Relaxed structures from a DFT study of an ordered monolayer of the carboxylic acid C19H38O2 (R-COOH → RCOO* + H*, R = octadecyl, H* on a surface anion) on bare monoclinic ZrO2(001)

They can include metastable forms, forms that only their symmetry keeps from distorting, and reference structures, such as a clean host or a free molecule. Many lattices were held, and may come from another functional. Learned potentials proposed many of the starting structures, and made any amorphous part.

A slab (19 C, 38 H, 18 O and 8 Zr atoms), relaxed in rev-vdW-DF2 with the first 6 atoms held:
83
Lattice="5.1277 0 0 0 5.2321 0 0 0 54" pbc="T T F"
O 4.068 3.734 1
O 1.314 1.067 1.239
Zr 2.827 5.001 1.896
Zr 0.121 2.426 2.085
O 1.55 3.726 2.686
O 3.697 1.302 2.989
O 3.972 3.985 3.597
O 0.927 1.584 3.996
Zr 2.514 2.826 4.504
Zr 4.819 0.212 4.834
O 1.264 4.187 5.337
O 3.252 1.303 5.777
O 3.653 3.877 6.21
O 0.494 0.982 6.709
Zr 2.123 4.991 7.173
Zr 4.386 2.383 7.512
O 0.893 3.575 7.99
O 2.845 1.306 8.456
O 3.245 3.977 8.874
O 0.071 1.571 9.375
Zr 1.692 2.771 9.848
Zr 4.026 0.17 10.201
O 0.535 4.233 10.657
H 1.512 0.233 10.984
O 2.209 0.966 10.992
O 3.196 3.411 11.446
O 4.477 1.613 11.973
C 4.049 2.775 12.208
H 4.689 4.562 13.146
H 1.293 2.485 13.306
C 4.525 3.512 13.437
C 0.643 2.909 14.092
H 3.672 3.53 14.145
H 1.216 3.72 14.573
H 4.808 1.06 14.684
H 2.128 0.659 14.878
C 0.332 1.833 15.132
C 1.591 1.178 15.698
H 4.876 2.285 15.96
H 2.284 1.964 16.059
H 3.072 4.211 16.544
H 0.583 4.666 16.498
C 1.308 0.199 16.836
C 2.561 4.74 17.373
H 3.28 0.271 17.728
H 0.806 0.738 17.664
H 1.544 2.992 18.144
H 4.022 2.519 18.209
C 2.268 3.751 18.5
C 3.514 3.05 19.038
H 1.76 4.281 19.33
H 4.238 3.808 19.396
H 2.486 1.307 19.806
H 4.96 0.82 19.871
C 3.213 2.062 20.164
C 4.456 1.354 20.702
H 2.708 2.595 20.994
H 0.056 2.108 21.06
H 0.777 4.362 21.537
H 3.426 4.842 21.468
C 4.152 0.366 21.827
C 0.268 4.894 22.367
H 0.993 0.418 22.726
H 3.644 0.898 22.656
H 4.374 3.146 23.133
H 1.725 2.677 23.212
C 5.095 3.906 23.492
C 1.213 3.211 24.038
H 4.581 4.438 24.318
H 1.933 3.974 24.393
H 0.199 1.463 24.812
H 2.676 0.999 24.901
C 0.916 2.228 25.169
C 2.163 1.54 25.721
H 0.399 2.761 25.991
H 2.881 2.307 26.072
H 1.15 5.033 26.508
H 3.65 4.568 26.615
C 1.865 0.566 26.861
C 3.119 5.119 27.41
H 1.351 1.11 27.675
H 3.824 0.627 27.821
H 2.876 4.402 28.21

A slab (19 C, 38 H, 18 O and 8 Zr atoms), relaxed in rev-vdW-DF2 with the first 6 atoms held:
83
Lattice="5.1277 0 0 0 5.2321 0 0 0 54" pbc="T T F"
O 4.068 3.734 1
O 1.314 1.067 1.239
Zr 2.827 5.001 1.896
Zr 0.121 2.426 2.085
O 1.55 3.726 2.686
O 3.697 1.302 2.989
O 3.978 3.991 3.588
O 0.907 1.604 4.026
Zr 2.528 2.818 4.495
Zr 4.814 0.202 4.847
O 1.296 4.216 5.305
O 3.238 1.289 5.775
O 3.677 3.849 6.184
O 0.441 0.907 6.793
Zr 2.134 4.971 7.147
Zr 4.396 2.403 7.533
O 0.956 3.493 7.916
O 2.822 1.3 8.441
O 3.281 3.983 8.825
O 5.087 1.77 9.565
Zr 1.75 2.733 9.839
Zr 3.886 0.234 10.169
O 0.63 4.397 10.542
H 1.227 5.104 10.943
O 2.314 1.174 10.978
O 3.079 3.737 11.416
O 4.23 0.006 12.529
C 3.636 4.124 12.534
H 1.843 2.086 13.216
H 4.298 2.371 13.461
C 3.622 3.212 13.716
C 2.252 2.629 14.085
H 1.551 3.449 14.332
H 4.069 3.751 14.566
H 0.621 0.496 14.882
H 3.119 0.883 14.996
C 2.396 1.675 15.271
C 1.092 1.027 15.733
H 0.374 1.81 16.042
H 2.85 2.216 16.125
H 4.684 4.071 16.595
H 2.042 4.51 16.582
C 1.32 0.058 16.895
C 0.053 4.618 17.42
H 4.458 0.157 17.748
H 1.811 0.601 17.727
H 3.733 2.38 18.247
H 1.072 2.896 18.242
C 0.328 3.648 18.569
C 4.207 2.932 19.083
H 3.46 3.678 19.413
H 0.803 4.198 19.405
H 2.801 0.663 19.891
H 0.132 1.225 19.898
C 4.5 1.961 20.226
C 3.261 1.222 20.731
H 2.5 1.957 21.057
H 4.962 2.515 21.067
H 1.874 4.173 21.542
H 4.327 4.758 21.554
C 3.56 0.256 21.877
C 2.326 4.74 22.381
H 1.557 0.238 22.7
H 4.014 0.818 22.717
H 0.95 2.458 23.203
H 3.399 3.055 23.215
C 2.628 3.783 23.533
C 1.397 3.032 24.04
H 0.624 3.759 24.353
H 3.079 4.352 24.37
H 0.042 0.735 24.87
H 2.481 1.36 24.882
C 1.703 2.082 25.197
C 0.478 1.321 25.703
H 4.824 2.041 26.008
H 2.147 2.656 26.034
H 4.227 4.271 26.566
H 1.567 4.896 26.559
C 0.788 0.384 26.87
C 4.686 4.864 27.376
H 3.918 0.33 27.747
H 1.231 0.972 27.696
H 4.938 4.173 28.195

A slab (19 C, 38 H, 18 O and 8 Zr atoms), relaxed in rev-vdW-DF2 with the first 6 atoms held:
83
Lattice="5.1277 0 0 0 5.2321 0 0 0 54" pbc="T T F"
O 4.068 3.734 1
O 1.314 1.067 1.239
Zr 2.827 5.001 1.896
Zr 0.121 2.426 2.085
O 1.55 3.726 2.686
O 3.697 1.302 2.989
O 3.979 3.991 3.588
O 0.907 1.603 4.026
Zr 2.529 2.817 4.495
Zr 4.816 0.201 4.848
O 1.298 4.215 5.305
O 3.238 1.288 5.776
O 3.679 3.848 6.183
O 0.442 0.906 6.795
Zr 2.137 4.971 7.147
Zr 4.399 2.405 7.534
O 0.959 3.492 7.915
O 2.823 1.3 8.445
O 3.285 3.985 8.82
O 5.091 1.771 9.568
Zr 1.753 2.731 9.841
Zr 3.888 0.234 10.17
O 0.635 4.4 10.541
H 1.229 5.105 10.948
O 2.325 1.178 10.991
O 3.086 3.734 11.391
C 3.61 4.108 12.531
O 4.225 5.207 12.548
H 0.261 2.175 13.315
H 2.874 2.342 13.449
C 3.515 3.198 13.713
C 4.903 2.702 14.157
H 0.41 3.57 14.413
H 3.042 3.758 14.54
H 1.426 0.59 14.941
H 4.072 0.944 15.075
C 4.776 1.752 15.345
C 0.966 1.125 15.796
H 1.684 1.916 16.088
H 4.319 2.293 16.197
H 2.522 4.174 16.631
H 0.034 4.612 16.667
C 0.763 0.16 16.964
C 2.038 4.718 17.466
H 2.767 0.254 17.788
H 0.29 0.706 17.805
H 3.492 2.473 18.282
H 1.026 2.995 18.291
C 1.775 3.745 18.614
C 3.023 3.025 19.12
H 3.775 3.769 19.449
H 1.305 4.294 19.455
H 4.423 0.751 19.925
H 1.967 1.322 19.932
C 2.73 2.054 20.262
C 3.963 1.308 20.766
H 4.728 2.036 21.098
H 2.269 2.608 21.104
H 0.201 4.243 21.569
H 2.882 4.849 21.574
C 3.654 0.339 21.906
C 4.879 4.809 22.409
H 0.526 0.298 22.735
H 3.201 0.898 22.748
H 1.101 2.509 23.225
H 3.787 3.131 23.231
C 4.564 3.85 23.556
C 0.658 3.085 24.063
H 1.438 3.805 24.378
H 4.116 4.419 24.394
H 1.996 0.777 24.895
H 4.69 1.419 24.902
C 0.344 2.137 25.218
C 1.564 1.37 25.726
H 2.351 2.087 26.027
H 5.031 2.714 26.055
H 2.927 4.309 26.611
H 0.469 4.954 26.593
C 1.25 0.442 26.899
C 2.476 4.92 27.411
H 0.809 1.036 27.721
H 3.251 0.387 27.767
H 2.222 4.245 28.244

A slab (38 C, 76 H, 52 O and 24 Zr atoms), relaxed in rev-vdW-DF2 with the first 18 atoms held:
190
Lattice="-10.2553 5.2321 0 -5.1277 -5.2321 0 0 0 54" pbc="T T F"
O -11.315 -1.499 1
O -6.187 -1.498 1
O -11.315 3.734 1
O -14.069 1.067 1.239
O -8.942 1.067 1.239
O -3.814 1.067 1.239
Zr -12.556 -0.231 1.896
Zr -7.429 -0.231 1.896
Zr -2.301 -0.231 1.896
Zr -5.007 -2.806 2.085
Zr -10.134 2.426 2.085
Zr -5.007 2.426 2.085
O -8.705 -1.506 2.686
O -3.577 -1.506 2.686
O -8.705 3.726 2.686
O -6.558 -3.93 2.989
O -11.686 1.302 2.989
O -6.558 1.302 2.989
O -6.282 -1.251 3.605
O -11.416 -1.248 3.606
O -11.414 3.985 3.59
O -4.187 -3.666 3.972
O -9.328 1.585 3.988
O -4.192 1.562 3.996
Zr -7.735 -2.422 4.503
Zr -2.607 -2.419 4.5
Zr -7.749 2.83 4.51
Zr -5.431 -5.019 4.83
Zr -10.56 0.219 4.828
Zr -5.441 0.211 4.845
O -8.999 -1.059 5.322
O -3.896 -1.098 5.379
O -8.997 4.185 5.363
O -7 -3.946 5.772
O -12.121 1.293 5.774
O -7.002 1.3 5.758
O -11.744 -1.367 6.233
O -6.613 -1.367 6.224
O -1.467 -1.372 6.177
O -4.585 -4.165 6.662
O -9.744 0.997 6.691
O -4.638 0.99 6.728
Zr -8.169 -0.278 7.154
Zr -3.007 -0.272 7.151
Zr -13.24 -0.195 7.178
Zr -5.847 -2.838 7.54
Zr -10.951 2.414 7.546
Zr -5.903 2.377 7.521
O -9.423 -1.655 7.978
O -9.372 3.709 8.052
O -4.322 -1.518 8.155
O -7.418 -3.967 8.418
O -7.436 1.268 8.395
O -12.543 1.342 8.453
O -1.827 -1.319 8.759
O -7.035 -1.304 8.918
O -12.063 -1.242 8.952
O -4.975 -3.72 9.312
O -10.072 1.608 9.381
O -5.085 1.504 9.542
Zr -8.537 -2.557 9.816
Zr -3.363 -2.551 9.775
Zr -8.668 3.044 9.991
Zr -1.208 0.183 10.132
Zr -6.602 0.352 10.14
Zr -11.004 0.047 10.259
O -9.375 -0.986 10.719
O -10.025 4.219 10.852
O -2.911 -0.86 10.985
O -12.272 1.64 11.029
O -7.366 -3.542 11.069
O -7.819 1.521 11.053
O -12.475 -1.127 11.508
H -3.496 -0.415 11.621
O -4.571 -2.75 11.734
O -5.792 -0.874 11.668
H -12.193 1.895 11.966
C -5.468 -2.013 12.218
C -12.076 -0.712 12.677
O -11.072 0.055 12.693
H -5.885 -4.481 13.052
H -7.658 2.051 13.087
H -7.233 -2.205 13.352
C -6.157 -2.393 13.505
H -8.766 4.306 13.693
C -5.903 -3.837 13.947
C -12.83 -1.169 13.882
H -8.693 0.02 14.06
C -7.565 2.539 14.069
H -1.767 -1.171 14.156
H -5.833 -1.666 14.277
H -4.897 -3.925 14.397
H -6.553 2.308 14.448
H -2.839 1.071 14.498
H -9.627 2.247 14.633
H -12.489 -0.611 14.766
C -1.834 0.853 14.91
C -8.622 1.958 15.001
H -9.665 -2.113 15.105
C -1.704 -0.656 15.137
C -8.546 0.435 15.075
H -13.047 1.992 15.273
H -7.532 0.129 15.401
H -10.952 4.345 15.535
H -3.771 -0.969 15.699
H -10.592 0.156 15.687
H -6.91 -3.848 15.882
C -9.585 -0.157 16.022
H -8.524 2.389 16.016
C -9.528 -1.679 16.116
C -2.763 -1.231 16.08
H -5.503 0.994 16.206
C -12.926 2.484 16.26
H -8.517 -1.989 16.444
H -14.078 -0.07 16.424
H -11.911 2.214 16.608
H -6.454 3.276 16.744
H -4.723 -3.011 16.907
H -9.45 0.274 17.033
C -10.568 -2.256 17.074
H -2.678 -0.74 17.07
C -3.708 -3.303 17.24
C -5.379 1.456 17.206
H -6.503 -1.09 17.301
C -13.906 0.41 17.407
H -4.37 1.159 17.552
H -9.958 3.122 17.555
H -12.885 0.11 17.717
H -7.437 1.198 17.819
H -10.431 -1.799 18.074
H -0.557 0.184 18.114
H -3.566 -2.821 18.228
C -6.429 0.894 18.161
C -6.377 -0.626 18.3
H -7.499 -3.172 18.409
C -14.922 -0.134 18.413
C -9.76 3.575 18.546
H -5.371 -0.929 18.649
H -10.938 1.057 18.66
H -8.738 3.252 18.826
H -8.439 -0.883 18.904
H -6.298 1.356 19.16
C -7.432 -1.181 19.254
H -11.784 3.344 19.277
C -7.375 -2.7 19.405
H -14.74 0.327 19.404
H -3.372 -0.016 19.519
C -10.763 3.017 19.555
C -10.731 1.491 19.657
H -6.366 -2.996 19.753
H -11.951 -1.028 19.766
H -9.709 1.161 19.924
H -9.435 -2.962 20.014
H -7.306 -0.711 20.249
C -8.427 -3.257 20.363
H -12.749 1.265 20.402
C -3.238 0.456 20.513
H -10.567 3.456 20.553
H -4.31 -2.098 20.652
C -11.729 0.927 20.668
C -11.713 -0.599 20.759
H -2.227 0.16 20.853
H -7.78 2.119 20.913
H -10.689 -0.944 21.002
H -5.293 0.186 21.133
H -8.302 -2.787 21.358
H -13.715 -0.805 21.549
C -4.281 -0.1 21.481
C -4.212 -1.617 21.647
H -11.521 1.354 21.668
H -5.304 -4.196 21.759
C -12.693 -1.149 21.796
C -7.558 2.559 21.906
H -3.209 -1.901 22.022
H -8.797 0.038 22.052
H -6.281 -1.889 22.201
H -6.54 2.214 22.171
H -4.153 0.383 22.47
C -5.284 -2.177 22.582
C -5.21 -3.695 22.737
H -9.574 2.377 22.659
H -12.457 -0.711 22.786
C -8.561 2.022 22.928
C -8.559 0.496 23.026
H -4.245 -4.004 23.173
H -7.57 0.121 23.336
H -6.012 -4.079 23.388
H -5.187 -1.697 23.574
H -9.3 0.133 23.756
H -8.338 2.459 23.919

A slab (38 C, 76 H, 52 O and 24 Zr atoms), relaxed in rev-vdW-DF2 with the first 18 atoms held:
190
Lattice="-10.2553 5.2321 0 -5.1277 -5.2321 0 0 0 54" pbc="T T F"
O -11.315 -1.499 1
O -6.187 -1.498 1
O -11.315 3.734 1
O -14.069 1.067 1.239
O -8.942 1.067 1.239
O -3.814 1.067 1.239
Zr -12.556 -0.231 1.896
Zr -7.429 -0.231 1.896
Zr -2.301 -0.231 1.896
Zr -5.007 -2.806 2.085
Zr -10.134 2.426 2.085
Zr -5.007 2.426 2.085
O -8.705 -1.506 2.686
O -3.577 -1.506 2.686
O -8.705 3.726 2.686
O -6.558 -3.93 2.989
O -11.686 1.302 2.989
O -6.558 1.302 2.989
O -6.286 -1.251 3.615
O -11.413 -1.249 3.598
O -11.419 3.988 3.591
O -4.191 -3.659 3.973
O -9.322 1.579 3.98
O -4.189 1.558 3.992
Zr -7.741 -2.42 4.513
Zr -2.615 -2.411 4.503
Zr -7.747 2.83 4.502
Zr -5.444 -5.007 4.826
Zr -10.56 0.219 4.824
Zr -5.437 0.211 4.848
O -9.011 -1.072 5.342
O -9.002 4.195 5.342
O -3.904 -1.102 5.397
O -7.001 -3.938 5.773
O -12.121 1.3 5.772
O -6.992 1.306 5.755
O -11.745 -1.361 6.211
O -1.474 -1.36 6.178
O -6.618 -1.357 6.25
O -4.587 -4.152 6.664
O -9.733 1.018 6.665
O -4.617 1.01 6.721
Zr -8.173 -0.261 7.166
Zr -3.006 -0.266 7.173
Zr -13.258 -0.207 7.15
Zr -10.956 2.414 7.526
Zr -5.891 2.384 7.504
Zr -5.827 -2.822 7.565
O -9.474 -1.573 8.032
O -9.388 3.695 8.01
O -4.309 -1.507 8.194
O -7.406 -3.954 8.427
O -7.415 1.28 8.388
O -12.512 1.295 8.468
O -1.822 -1.332 8.77
O -12.118 -1.289 8.883
O -7.067 -1.275 8.949
O -4.955 -3.691 9.33
O -10.064 1.587 9.349
O -5.057 1.526 9.501
Zr -3.308 -2.57 9.825
Zr -8.568 -2.489 9.866
Zr -8.667 3.015 9.953
Zr -11.103 0.029 10.116
Zr -1.215 0.216 10.124
Zr -6.55 0.376 10.141
O -9.534 -0.991 10.796
O -9.995 4.257 10.762
O -2.892 -0.84 10.982
O -7.784 1.523 11.046
O -7.376 -3.5 11.068
O -12.208 1.576 11.076
O -12.453 -1.07 11.504
O -4.534 -2.734 11.727
O -5.76 -0.86 11.664
H -3.446 -0.439 11.674
H -12.362 1.348 12.043
C -5.436 -2 12.211
C -12.844 -0.795 12.747
H -9.289 2.989 12.654
H -5.889 -4.469 12.966
O -12.464 0.239 13.326
H -7.194 -2.171 13.362
C -8.638 3.45 13.41
C -6.122 -2.395 13.491
H -9.149 0.698 13.487
H -7.074 1.941 13.63
C -5.893 -3.855 13.882
H -1.778 -1.171 13.986
H -9.292 4.018 14.087
C -7.937 2.33 14.199
H -4.888 -3.978 14.321
H -5.76 -1.702 14.278
H -2.838 1.072 14.42
C -8.943 1.202 14.451
H -9.53 -1.548 14.667
C -1.835 0.822 14.822
H -9.909 1.638 14.773
C -1.715 -0.693 14.985
H -12.974 1.955 14.987
H -7.503 -0.223 15.229
H -7.548 2.735 15.151
H -10.964 4.295 15.373
C -8.504 0.174 15.488
H -3.774 -1.056 15.558
C -9.498 -0.982 15.62
H -6.899 -3.92 15.813
H -10.519 -0.57 15.751
C -2.756 -1.318 15.91
H -4.989 1.542 15.93
H -13.874 -0.189 15.963
C -12.87 2.396 15.995
H -11.842 2.144 16.32
H -8.385 0.671 16.47
H -4.643 -3.224 16.647
H -8.143 -2.306 16.668
C -9.178 -1.93 16.774
C -3.611 -3.496 16.945
H -2.665 -0.877 16.922
C -5.012 2.119 16.877
H -9.696 2.864 16.945
C -13.738 0.214 16.985
H -6.05 2.498 16.97
H -5.618 -0.579 17.183
H -12.705 -0.061 17.276
H -9.193 -1.363 17.725
H -0.377 -0.146 17.667
C -9.601 4.785 17.941
H -3.477 -3.089 17.967
H -10.651 0.699 17.97
H -3.665 0.826 17.968
C -4.709 1.186 18.048
C -9.512 3.26 17.964
C -5.654 -0.012 18.134
H -6.697 0.349 18.227
H -8.481 2.953 18.225
H -6.253 -2.715 18.428
H -11.526 2.945 18.687
C -10.496 2.625 18.945
H -11.611 -1.44 19.034
H -14.565 -0.057 18.964
C -10.436 1.1 18.98
H -4.755 1.758 18.994
H -4.293 -1.312 19.198
H -9.403 0.778 19.219
C -5.337 -0.954 19.294
C -6.279 -2.155 19.383
H -7.321 -1.797 19.492
H -1.808 0.399 19.696
H -12.434 0.828 19.76
C -11.373 -1.037 20.037
C -11.404 0.49 19.992
H -10.303 3.022 19.96
H -7.38 1.665 20.119
H -5.373 -0.389 20.246
H -10.342 -1.375 20.263
H -4.908 -3.481 20.399
C -5.941 -3.102 20.532
C -6.904 -4.282 20.656
H -2.803 1.333 20.818
H -8.238 3.94 20.839
H -2.466 -1.717 20.945
H -11.175 0.888 20.999
C -7.173 2.077 21.127
C -7.207 3.604 21.067
H -8.354 -0.467 21.172
H -6.149 1.743 21.386
H -5.932 -2.536 21.484
H -10.649 4.814 21.607
C -1.414 -0.021 21.781
C -2.398 -1.184 21.913
H -9.186 1.832 21.864
H -12.096 -1.218 22.067
H -3.412 -0.784 22.109
C -8.169 1.486 22.125
C -8.142 -0.042 22.167
H -13.362 1.384 22.154
H -7.151 -0.414 22.479
H -1.363 0.529 22.741
H -11.27 2.645 22.809
H -8.889 -0.445 22.869
C -12.283 3.049 23.009
C -13.272 1.889 23.133
H -7.96 1.892 23.132
H -4.022 -2.942 23.359
H -1.954 -1.656 23.98
H -11.874 0.45 23.99
H -13.585 0.032 24.246
C -12.872 0.87 24.199
H -12.832 1.335 25.198

A slab (38 C, 76 H, 52 O and 24 Zr atoms), relaxed in rev-vdW-DF2 with the first 18 atoms held:
190
Lattice="-10.2553 5.2321 0 -5.1277 -5.2321 0 0 0 54" pbc="T T F"
O -11.315 -1.499 1
O -6.187 -1.498 1
O -11.315 3.734 1
O -14.069 1.067 1.239
O -8.942 1.067 1.239
O -3.814 1.067 1.239
Zr -12.556 -0.231 1.896
Zr -7.429 -0.231 1.896
Zr -2.301 -0.231 1.896
Zr -5.007 -2.806 2.085
Zr -10.134 2.426 2.085
Zr -5.007 2.426 2.085
O -8.705 -1.506 2.686
O -3.577 -1.506 2.686
O -8.705 3.726 2.686
O -6.558 -3.93 2.989
O -11.686 1.302 2.989
O -6.558 1.302 2.989
O -11.413 -1.252 3.602
O -6.289 -1.248 3.615
O -11.407 3.991 3.582
O -4.197 -3.659 3.993
O -9.323 1.576 3.984
O -4.197 1.57 3.993
Zr -7.742 -2.42 4.515
Zr -2.603 -2.417 4.49
Zr -7.74 2.815 4.506
Zr -5.442 -5.017 4.837
Zr -10.555 0.208 4.826
Zr -5.443 0.218 4.844
O -9.004 -1.073 5.353
O -3.887 -1.074 5.353
O -9.003 4.172 5.356
O -12.118 1.285 5.746
O -7.007 -3.946 5.775
O -7.004 1.292 5.758
O -11.731 -1.376 6.226
O -1.471 -1.372 6.152
O -6.62 -1.374 6.254
O -4.62 -4.201 6.728
O -9.727 1.007 6.684
O -4.628 1.015 6.72
Zr -3.015 -0.266 7.135
Zr -8.158 -0.26 7.182
Zr -13.245 -0.236 7.15
Zr -10.93 2.425 7.497
Zr -5.856 -2.826 7.574
Zr -5.866 2.392 7.551
O -9.403 3.71 8.05
O -9.428 -1.585 8.059
O -4.317 -1.539 8.073
O -7.45 -3.951 8.444
O -12.5 1.308 8.377
O -7.424 1.295 8.403
O -1.828 -1.323 8.72
O -12.163 -1.226 8.935
O -7.027 -1.273 8.978
O -10.162 1.658 9.417
O -5.071 -3.593 9.493
O -5.074 1.593 9.497
Zr -3.297 -2.62 9.72
Zr -8.498 -2.559 9.868
Zr -8.72 3.039 10.007
Zr -1.277 0.129 10.148
Zr -11.338 0.211 10.215
Zr -6.583 0.41 10.184
O -9.568 -0.985 10.797
O -10.057 4.233 10.867
O -2.999 -1.013 10.995
O -12.689 1.395 10.993
O -7.922 1.468 11.031
O -7.5 -3.704 11.093
O -12.46 -1.257 11.538
H -3.611 -0.453 11.536
H -9.284 -0.712 11.695
O -7.02 -1.089 11.85
O -5.192 0.118 11.983
C -5.923 -0.838 12.46
C -12.085 -0.79 12.699
O -11.128 0.029 12.714
H -6.695 -3.3 13.047
H -7.707 1.962 13.123
H -4.457 -2.043 13.362
C -5.46 -1.652 13.632
H -8.767 4.227 13.734
C -12.832 -1.261 13.912
C -6.421 -2.783 13.979
H -1.767 -0.271 14.106
H -8.667 -0.076 14.137
C -7.581 2.448 14.103
H -7.363 -2.355 14.361
H -6.559 2.207 14.449
H -5.274 -0.958 14.475
H -4.882 -4.156 14.652
H -9.629 2.14 14.721
H -12.483 -0.704 14.795
C -5.881 -3.804 14.977
H -9.614 -2.212 15.12
C -1.706 0.235 15.09
C -8.514 0.342 15.15
C -8.613 1.865 15.068
H -2.727 0.61 15.3
H -12.546 2.731 15.279
H -7.489 0.055 15.456
H -10.543 0.015 15.81
H -5.733 -3.343 15.972
H -10.549 4.079 15.968
C -9.436 -1.817 16.14
C -9.522 -0.292 16.107
H -5.384 0.853 16.099
H -8.495 2.304 16.079
C -2.284 -1.959 16.246
C -1.317 -0.779 16.162
H -8.404 -2.119 16.406
H -3.315 -1.576 16.388
H -13.265 0.605 16.546
H -6.318 3.058 16.869
C -10.408 -2.475 17.116
H -6.32 -1.322 17.071
H -1.271 -0.274 17.146
H -9.365 0.106 17.13
C -5.183 1.233 17.121
H -11.186 1.894 17.217
H -4.143 0.931 17.354
C -12.203 2.301 17.376
C -13.198 1.149 17.509
H -3.956 -3.673 17.688
H -8.786 3.711 17.794
H -7.174 0.891 17.898
H -7.258 -3.492 18.063
H -10.219 -2.092 18.139
C -6.07 -0.959 18.088
C -6.136 0.566 18.11
H -5.03 -1.288 18.279
H -12.158 2.854 18.333
H -11.832 -0.243 18.443
C -12.844 0.168 18.624
C -8.714 4.251 18.759
H -8.041 -1.265 18.925
H -9.727 4.661 18.943
H -9.404 1.556 19.04
C -6.972 -3.14 19.073
C -7.004 -1.613 19.104
H -3.081 -0.422 19.084
H -5.91 0.925 19.133
H -5.932 -3.49 19.23
H -12.778 0.712 19.585
H -7.345 2.855 19.678
C -8.356 3.262 19.866
H -3.793 1.819 19.97
C -9.349 2.107 19.999
C -7.886 -3.78 20.116
H -3.972 -2.583 20.149
H -6.739 -1.262 20.121
C -2.756 -0.075 20.084
H -1.721 -0.447 20.212
H -10.366 2.512 20.169
H -10.012 -0.586 20.292
H -8.289 3.799 20.831
H -4.687 -0.319 21.024
H -7.971 0.745 20.959
H -7.584 -3.437 21.125
C -3.665 -2.221 21.15
C -8.994 1.135 21.124
H -4.901 -4.738 21.215
C -3.653 -0.693 21.156
H -2.633 -2.595 21.305
C -9.966 -0.037 21.254
H -10.989 0.351 21.426
H -5.528 2.521 21.552
H -5.615 -2.443 22.053
H -8.954 1.686 22.083
C -4.596 -4.35 22.201
C -4.588 -2.822 22.211
H -8.578 -1.407 22.188
H -3.327 -0.336 22.152
C -9.596 -1.011 22.373
H -13.846 0.481 22.416
C -10.574 -2.175 22.519
H -11.587 -1.78 22.729
H -6.168 0.362 22.814
H -5.289 -4.761 22.953
H -4.281 -2.457 23.209
H -9.536 -0.461 23.332
H -4.051 1.656 23.383
C -5.054 2.062 23.611
C -6.054 0.915 23.761
H -7.05 1.294 24.041
H -5.738 0.196 24.532
H -10.082 -2.635 24.573
